At the PET-OMat-S (machine-learned potential) level, Cu4SeTe3 (P-6m2) shows a lowest optical phonon at the zone centre (negative if imaginary) of 20.57 cm⁻¹.
At the PET-MAD-S 1.6 (machine-learned potential) level, GaScP2 (R-3m) shows a lowest optical phonon at the zone centre (negative if imaginary) of 118.0 cm⁻¹.